HSE run on Ba3Si2GeO9 (space group R-3m) (remark: doubtful: the cell and its end members may not have kept one structure) finished: energy of mixing from BaSiO3 and BaGeO3 in the R-3m structure = 40.98 meV/atom